Calculated properties

When the gas-phase reaction CH2CNCCH → CH2CN + CHC is calculated with ωB97M-V//PBE0-D3(BJ) (remark: not checked against measurements; unsure, as CCSD(T) disagrees), the enthalpy change for the reaction at 298 K is 369.6 kJ/mol. When the gas-phase protolysis Ta(CH3O)3Cl2 + CH3OH → Ta(CH3O)4Cl + HCl is calculated with r2SCAN-D4//ωB97X-D3(BJ) (remark: the same calculation in ωB97M-V missed its lab check on transition metals' reaction enthalpies), the molar reaction enthalpy ΔrH at T = 298 K is 4.5 kJ/mol. When the gas-phase ligand exchange Al(CH3CH(CH3)O)(CH3)2 + SiCl(CH3)3 → Al(CH3)2Cl + Si(CH3)3(OCH(CH3)2) is calculated with CCSD(T)//ωB97X-D3(BJ) (remark: not checked against measurements), the molar reaction enthalpy ΔrH at T = 298 K is -24.5 kJ/mol. We ran PW6B95-D3(BJ)//ωB97X-D3(BJ) on the gas-phase oxidative addition IrCp + HCl → IrHCpCl (remark: the same calculation in ωB97M-V missed its lab check on transition metals' reaction enthalpies; strong spin-orbit coupling is left out) and found that its molar reaction enthalpy ΔrH at T = 298 K is -340.8 kJ/mol. We ran PW6B95-D3(BJ)//ωB97X-D3(BJ) on the homogeneous gas reaction IrCl(CO)3 + SiF2 → Ir(SiClF2)(CO)3 (bond insertion) (remark: the same calculation in ωB97M-V missed its lab check on transition metals' reaction enthalpies) and found that its molar reaction enthalpy ΔrH at T = 298 K is -211.7 kJ/mol. We ran PW6B95-D3(BJ)//ωB97X-D3(BJ) on gas-phase ligand exchange between WH3F3 and BH3 to form WH4F2 and BH2F (remark: not checked against measurements) and found that its molar reaction enthalpy ΔrH at T = 298 K is -33.3 kJ/mol. When gas-phase ligand exchange between TiHF3 and SiH4 to form TiH2F2 and SiH3F is calculated with PW6B95-D3(BJ)//ωB97X-D3(BJ) (remark: not checked against measurements), the molar reaction enthalpy ΔrH at T = 298 K is 94.0 kJ/mol. When the gas-phase oxygen atom transfer (OAT) reaction of Ir(CH2CHCH2)(CO)2 with N2O forming IrO(CH2CHCH2)(CO)2 and N2 is calculated with r2SCAN-D4//ωB97X-D3(BJ) (remark: the same calculation in ωB97M-V missed its lab check on transition metals' reaction enthalpies), the molar reaction enthalpy ΔrH at T = 298 K is -49.6 kJ/mol. We ran r2SCAN-D4//ωB97X-D3(BJ) on the gas-phase transfer of the allyl ligand from CpNi(allyl) to SiCl4, yielding CpNiCl and SiCl3CH2CHCH2 (remark: not checked against measurements) and found that its molar reaction enthalpy ΔrH at T = 298 K is 35.9 kJ/mol. When the reaction of SiH2(OCH3)2 with H2 to form SiH3OCH3 and CH3OH in the gas phase is calculated with PW6B95-D3(BJ)//ωB97X-D3(BJ), the molar reaction enthalpy ΔrH at T = 298 K is 104.3 kJ/mol. We ran PBE0-D3(BJ)//ωB97X-D3(BJ) on the gas-phase protolysis RuCp2 + CH3CH2OH → Ru(CH3CH2O)Cp + CpH (remark: the same calculation in ωB97M-V missed its lab check on transition metals' reaction enthalpies) and found that its molar reaction enthalpy ΔrH at T = 298 K is 252.5 kJ/mol. We ran CCSD(T)//ωB97X-D3(BJ) on gas-phase ligand exchange between GeCl(CH3)3 and Al(CH3)3 to form Ge(CH3)4 and Al(CH3)2Cl (remark: not checked against measurements) and found that its molar reaction enthalpy ΔrH at T = 298 K is -70.9 kJ/mol. We ran CCSD(T)//ωB97X-D3(BJ) on the gas-phase protolysis Ni(CH2CHCH2)Cp + PH3 → Ni(CH2CHCH2)(PH2) + CpH (remark: the same calculation in ωB97M-V missed its lab check on transition metals' reaction enthalpies; a large T1 diagnostic) and found that its molar reaction enthalpy ΔrH at T = 298 K is 165.9 kJ/mol. We ran PBE0-D3(BJ)//ωB97X-D3(BJ) on gas-phase ligand exchange between Mo(CH2CHCH2)4 and Si2H6 to form MoH(CH2CHCH2)3 and CH2CHCH2SiH2SiH3 (remark: not checked against measurements) and found that its molar reaction enthalpy ΔrH at T = 298 K is 37.0 kJ/mol. We ran PW6B95-D3(BJ)//ωB97X-D3(BJ) on the gas-phase ligand exchange MoO2Cl2 + In(CH3)3 → MoO2(CH3)Cl + In(CH3)2Cl (remark: not checked against measurements) and found that its molar reaction enthalpy ΔrH at T = 298 K is -43.5 kJ/mol. When the gas-phase abstraction Rh(MeCp)(chd) + H → Rh(cyclo[CH2CHCHCHCHCH])(MeCp) + H2 (chd: 1,3-cyclohexadiene) is calculated with r2SCAN-D4//ωB97X-D3(BJ) (remark: the same calculation in ωB97M-V missed its lab check on transition metals' reaction enthalpies), the molar reaction enthalpy ΔrH at T = 298 K is -94.3 kJ/mol. When the gas-phase conversion of Cu(acac) to CuH(SiH3)(acac) by oxidative addition of SiH4 (acac: acetylacetonate) is calculated with r2SCAN-D4//ωB97X-D3(BJ) (remark: the same calculation in ωB97M-V missed its lab check on transition metals' reaction enthalpies; a species has a lower, rearranged form; a species is a high-lying triplet, not what would really form), the molar reaction enthalpy ΔrH at T = 298 K is 130.5 kJ/mol. When the gas-phase protolysis Ru(C2H5)Cp(CO)2 + CH3SH → Ru(C2H5)(CH3S)(CO)2 + CpH is calculated with ωB97M-V//ωB97X-D3(BJ) (remark: this method missed its lab check on transition metals' reaction enthalpies), the molar reaction enthalpy ΔrH at T = 298 K is 140.1 kJ/mol, the ΔGr at 1 bar and 100 °C is 134.5 kJ/mol, the ΔGr at 1 bar and 200 °C is 133.0 kJ/mol, the ΔGr at 1 bar and 300 °C is 131.7 kJ/mol and the ΔGr at 1 bar and 400 °C is 130.4 kJ/mol. When the gas-phase abstraction Sn(CH3)4 + CF3 → Sn(CH2)(CH3)3 + CHF3 is calculated with PBE0-D3(BJ)//ωB97X-D3(BJ), the molar reaction enthalpy ΔrH at T = 298 K is -8.7 kJ/mol. We ran PBE0-D3(BJ)//ωB97X-D3(BJ) on Br + Ga(C2H5)3 → HBr + Ga(CH3CH)(C2H5)2 (abstraction, gas phase) and found that its molar reaction enthalpy ΔrH at T = 298 K is 20.2 kJ/mol. When the gas-phase protolysis WCl5 + HBr → WBrCl4 + HCl is calculated with ωB97M-V//ωB97X-D3(BJ) (remark: this method missed its lab check on transition metals' reaction enthalpies; strong spin-orbit coupling is left out), the molar reaction enthalpy ΔrH at T = 298 K is -3.3 kJ/mol, the ΔGr at 1 bar and 100 °C is -5.3 kJ/mol, the ΔGr at 1 bar and 200 °C is -5.8 kJ/mol, the ΔGr at 1 bar and 300 °C is -6.2 kJ/mol and the ΔGr at 1 bar and 400 °C is -6.7 kJ/mol. We ran PBE0-D3(BJ)//ωB97X-D3(BJ) on the gas-phase ligand exchange Cu(dmap)2 + SiH2Cl2 → CuH(dmap) + SiHCl2OCH(CH2N(CH3)2)(CH3) (dmap: 1-dimethylamino-2-propoxide) (remark: not checked against measurements) and found that its molar reaction enthalpy ΔrH at T = 298 K is 14.3 kJ/mol. We ran PW6B95-D3(BJ)//ωB97X-D3(BJ) on gas-phase ligand exchange between Ta(CH3)2Br3 and Al(CH3)3 to form Ta(CH3)3Br2 and Al(CH3)2Br (remark: not checked against measurements) and found that its molar reaction enthalpy ΔrH at T = 298 K is -16.6 kJ/mol. When the gas-phase oxygen atom transfer (OAT) reaction of Ru(CO)3 with N2O forming RuO(CO)3 and N2 is calculated with PBE0-D3(BJ)//ωB97X-D3(BJ) (remark: the same calculation in ωB97M-V missed its lab check on transition metals' reaction enthalpies), the molar reaction enthalpy ΔrH at T = 298 K is -224.4 kJ/mol. When the reaction of WF6 with CH3CH2OH to form W(CH3CH2O)F5 and HF in the gas phase is calculated with CCSD(T)//ωB97X-D3(BJ) (remark: the same calculation in ωB97M-V missed its lab check on transition metals' reaction enthalpies), the molar reaction enthalpy ΔrH at T = 298 K is -32.5 kJ/mol. We ran r2SCAN-D4//ωB97X-D3(BJ) on gas-phase ligand exchange between WH2Cl3 and SiH4 to form WH3Cl2 and SiH3Cl (remark: not checked against measurements; a structure keeps a stray imaginary mode; strong spin-orbit coupling is left out) and found that its molar reaction enthalpy ΔrH at T = 298 K is 24.6 kJ/mol. We ran PW6B95-D3(BJ)//ωB97X-D3(BJ) on gas-phase ligand exchange between RuH(O)F3 and BH3 to form RuH2(O)F2 and BH2F (remark: not checked against measurements; a species has a lower, rearranged form) and found that its molar reaction enthalpy ΔrH at T = 298 K is -189.1 kJ/mol. We ran r2SCAN+rVV10//PBE0-D3(BJ) on the gas-phase reaction CH2CCHCHCHCCH → CHCCHCHCHCCH + H and found that its enthalpy change for the reaction at 298 K is 324.4 kJ/mol. We ran PBE0-D3(BJ)//ωB97X-D3(BJ) on the gas-phase abstraction Cu(acac)2 + Cl → Cu(CH3C(O)CHC(CH2)O)(acac) + HCl (acac: acetylacetonate) (remark: the same calculation in ωB97M-V missed its lab check on transition metals' reaction enthalpies) and found that its molar reaction enthalpy ΔrH at T = 298 K is -42.6 kJ/mol. When the reaction of PtF5I with HI to form PtF4I2 and HF in the gas phase is calculated with PW6B95-D3(BJ)//ωB97X-D3(BJ) (remark: the same calculation in ωB97M-V missed its lab check on transition metals' reaction enthalpies; strong spin-orbit coupling is left out), the molar reaction enthalpy ΔrH at T = 298 K is -151.0 kJ/mol. We ran r2SCAN-D4//ωB97X-D3(BJ) on the gas-phase oxidative addition Ru(chd)(CO)2 + PH3 → RuH(PH2)(chd)(CO)2 (chd: 1,3-cyclohexadiene) (remark: the same calculation in ωB97M-V missed its lab check on transition metals' reaction enthalpies; a species has a lower, rearranged form; the path may end in a higher isomer of the product) and found that its molar reaction enthalpy ΔrH at T = 298 K is -76.0 kJ/mol. We ran ωB97M-V//ωB97X-D3(BJ) on the reaction of GeCl4 with (CH3)3CNH2 to form GeCl3NHC(CH3)3 and HCl in the gas phase and found that its molar reaction enthalpy ΔrH at T = 298 K is 28.0 kJ/mol, its ΔGr at 1 bar and 100 °C is 33.7 kJ/mol, its ΔGr at 1 bar and 200 °C is 35.8 kJ/mol, its ΔGr at 1 bar and 300 °C is 37.8 kJ/mol and its ΔGr at 1 bar and 400 °C is 39.8 kJ/mol.